First-principles data

## gaseous SbEt2, name: diethylantimony
binary-encounter-Bethe (BEB) theory on Hartree-Fock orbitals with an ωB97M-V threshold results
remark: not checked against measurements
electron-impact ionization rate coefficient (Maxwellian electrons, kT = 2 eV): 9.9e-16 m³/s
electron-impact ionization rate coefficient (Maxwellian electrons, kT = 3 eV): 5.7e-15 m³/s
electron-impact ionization rate coefficient (Maxwellian electrons, kT = 5 eV): 2.9e-14 m³/s
electron-impact ionization rate coefficient (Maxwellian electrons, kT = 10 eV): 1.3e-13 m³/s

## Cp adsorbed on Si-terminated CoSi2(111)
rev-vdW-DF2 results
remark: this method missed its lab check
formation energy (against CH4(g) and H2(g)): 5.40 eV

## 4H-SiC in #186, Se_C, at a hexagonal (h) C lattice site, total spin moment 1 μB in the +1 charge state and 0 μB in the 0 charge state
HSE06 results
remark: such values missed their lab check
emission width at 0 K (hole capture at charge 0): 0.47 eV

## the aqueous half-reaction [Ir(OH)5(H2O)]⁻ + e⁻ ⇌ [Ir(OH)5(H2O)]²⁻
PBE0-D3(BJ)/SMD//B3LYP-D4 with 12 explicit outer waters results
remark: the method's mean absolute error on like measurements is 0.19 V
standard reduction potential vs SHE: 0.05 V

## bimolecular gas-phase exchange TaCl5 + AlI3 → TaCl4I + AlClI2
ωB97X-D3(BJ) results
reaction entropy at 298 K and 1 bar: 19.3 J/(mol K)
zero-point contribution to the reaction enthalpy: -0.1 kJ/mol

## amorphous In-Ga-Zn oxide (In:Ga:Zn = 2:1:1), Zn atom (bonded to 4 O; 2.37 Å from the defect) at an O vacancy holding two H (charge +2; as one H on metal and a hydroxyl; the missing O was bonded to 3 In and 1 Zn; nearest metals Zn at 1.8 Å, In at 2.1 Å, In at 2.4 Å, In at 2.4 Å and Ga at 3.8 Å)
r²SCAN results
remark: such values missed their lab check; a learned potential made the glass
quadrupole coupling C_Q of ⁶⁷Zn: -18.4 MHz
field-gradient asymmetry η: 0.43

## (2×1)-reconstructed Si(100) surface with one H per dimer atom, of which 0.8 per nm² are then replaced with Br, recoil ejection of Br from the surface, outward normal impulse on an outermost bromine atom bound to 1 surface silicon atom, 1.18 nm² simulation cell at 0 K
r²SCAN results
remark: this method missed its lab check on differences between elements' cohesive energies
frozen-atom removal energy (to take neutral Br far away with every atom frozen): 3.67 eV

## Ge1 Li1 in #141, crystal structure from r2SCAN
LAK + Boltzmann transport with a constant mean free path results
remark: the same calculation in r2SCAN missed its lab check
ordinary weak-field Hall coefficient at 295 K (negative if electron-like) (field along a): 5.46 ×10⁻¹⁰ m³/C
ordinary weak-field Hall coefficient at 295 K (negative if electron-like) (field along c): 0.898 ×10⁻¹⁰ m³/C
ordinary weak-field Hall coefficient at 295 K (negative if electron-like) (averaged over directions): 3.94 ×10⁻¹⁰ m³/C

## a (001) superlattice of rock-salt MgO and BeO, 1 and 1 cation planes in turn, stress-free, space group P21, pseudocubic axes a ≤ b, single domain at 0 K and fixed strain
PBEsol results
remark: not checked against measurements; the rock-salt cell is probably only metastable; r2SCAN+rVV10 misses the rise in permittivity seen in real (Be,Mg)O films
permittivity between fields of ±1 MV/cm (normal to the layers): 7.64
polarization induced by 1 MV/cm (normal to the layers): 0.59 μC/cm²
energy density stored at 1 MV/cm (normal to the layers): 0.29 J/cm³

## isolated system of one neutral zinc atom and one neutral selenium atom, lowest-lying state found, rV(r)/(Z_1Z_2) in atomic units
scalar-relativistic r2SCAN results
remark: not checked against measurements
screening function (1.2 Å apart): 0.00318
screening function (1.3 Å apart): 0.00213
screening function (1.4 Å apart): 0.00139
screening function (1.5 Å apart): 0.000856
screening function (1.6 Å apart): 0.000476
screening function (1.8 Å apart): 3e-05

## acid hydrolysis of the Si–O bond in SiF3-OGe(OH)3 (a cluster model of SiGe oxide) with aqueous H3O⁺, 3 additional explicit water molecules, 1 M etchant, associative mechanism
LC-ωPBE-D3(BJ)/SMD//B3LYP-D4 results
remark: this method missed its lab check; probably too high, as the hydronium must stay beside the bond
Gibbs energy barrier at 25 °C (largest rise from the reactants or any minimum reached first): 64.6 kJ/mol
log10 of the Eyring rate per bond in s⁻¹ (25 °C, 1 mol/L of etchant): 1.5

## the gas-phase dissociative electron attachment e⁻ + CH2FCHF → CH2FCF + H⁻, parent molecule: 1,2-difluoroethyl radical
CCSD(T)//ωB97X-D3(BJ) results
remark: not checked against measurements
thermochemical threshold energy at 0 K: 3.07 eV

## HF-adsorbed rutile TiO2(110) (surface density 7.8 HF nm⁻², no preadsorbed species), reaction HF(g) → HF(surface, split or whole), surface unit cell of 1.15 nm²
r2SCAN+rVV10 results
remark: not checked against measurements; a rebuilt layer, which a real surface needn't reach; sensitive to the slab's thickness
mean reaction energy (from zero up to this coverage): -1.28 eV
mean reaction energy (from 5.2 per nm² up to this coverage): -0.76 eV

## an isolated pair of neutral C and Na atoms, lowest electronic state found, relative to the separate atoms
scalar-relativistic MP2 results
remark: not checked against measurements
interaction energy (1.3 Å apart): 6.693 eV
interaction energy (1.4 Å apart): 4.433 eV
interaction energy (1.5 Å apart): 2.294 eV
interaction energy (1.6 Å apart): 0.737 eV
interaction energy (1.8 Å apart): -1.069 eV
interaction energy (2 Å apart): -1.806 eV

## vitreous SiO2, reaction Si-O + HF → Si-F + H-O of one molecule with one Si-O bond, search over bonds of this kind, lowest result
r2SCAN+rVV10 results
remark: this method missed its lab check on reaction energies; a learned potential made the glass
reaction energy (from the free gas and the empty glass, negative if favourable): -1.20 eV

## zinc blende Si0.5Ge0.5, B_i, ordered alloy, charge state +1, C_3v symmetry
r²SCAN results
remark: the structure may be metastable in r2SCAN; further local modes may be missing
bond length B-Si (at the defect, 64-site cell, one k-point): 2.008 Å
net spin moment: 0 μB

## O_i in a-InGaZnO4, site where it relaxes to a peroxide ion in the 0 charge state, with one O coordinated to In at 2.16 and 2.40 Å and the other to Ga at 1.86 Å and In at 2.24 Å
r²SCAN results
remark: a learned potential made the glass; not checked against measurements, and a related check on crystals missed; the RPA puts such levels lower in energy; one site in one model
transition level below conduction band (0/-2): 1.07 eV

## Si–Si bond-breaking reaction between liquid water and an edge SiH(OH)-Si unit of the H-saturated Si10 cage representing a silicon (100) facet, direct reaction in pure water with 3 more waters included explicitly, no intermediate adduct
ωB97M-V/SMD//B3LYP-D4 results
remark: this method missed its lab check
gas-phase electronic part of the Gibbs energy barrier at 25 °C: 48.4 kJ/mol
continuum solvation part of the Gibbs energy barrier at 25 °C: -5.8 kJ/mol
zero-point part of the Gibbs energy barrier at 25 °C: -10.0 kJ/mol
thermal enthalpy part of the Gibbs energy barrier at 25 °C: -1.8 kJ/mol
entropic (-TΔS) part of the Gibbs energy barrier at 25 °C: 48.2 kJ/mol

## La-doped monoclinic Hf0.5Zr0.5O2 (P21/c) with La on 12.5% of cation sites and charge-compensating vacancies on 3.12% of O sites, in-plane cell vectors of the polar phase's (001) plane scaled by 0% biaxial strain, own orientation of lowest energy, one special quasi-random Hf14Zr14La4O62 cell
PBEsol results
remark: not checked against measurements
shortest edge of the pseudocubic cell: 5.106 Å
middle edge of the pseudocubic cell: 5.279 Å
longest edge of the pseudocubic cell: 5.342 Å

## fluorinated β-Ga2O3(010), with 11.6 F per nm², reaction Ga(HCOO)* + 2 F* → Ga vacancy + GaF2(HCOO)(g) at a top Ga atom (originally bonded to 3 F and 2 O), 1.37 nm² cell
RPBE//r2SCAN+rVV10 results
remark: not checked against measurements; the surface is metastable, as it has a lower form
desorption energy of the etch product: 2.43 eV

## polar dissociation of an isolated GeHBr3 molecule to GeBr3⁺ and H⁻ by electron impact
ωB97M-V//ωB97X-D3(BJ) results
remark: not checked against measurements
thermochemical threshold energy at 0 K: 10.49 eV

## elementary step CH3CH(CH3)NCCHNC(CH)CH3* → CH3CH(CH3)NCCHNC(C)CH3* + H* at the Al/Co-terminated (110) surface of CoAl
rev-vdW-DF2 results
remark: not checked against measurements; the program warned about an electronic state
reaction energy (each species adsorbed separately): -0.05 eV

## the gas-phase dissociative electron attachment e⁻ + Mg(OH)(OtBu) → Mg(OtBu)⁻ + OH
B2GP-PLYP-D3(BJ)//ωB97X-D3(BJ) results
remark: not checked against measurements
thermochemical threshold energy at 0 K: 3.44 eV

## In-substituted wurtzite Al0.67Sc0.33N (4.17% cation-site substitution), σ = 0, single SQS configuration, Al30Sc16In2N48
r2SCAN+rVV10 results
density: 3.594 g/cm³
effective polar phonon frequency (perpendicular to c): 604 cm-1
effective polar phonon frequency (along c): 488 cm-1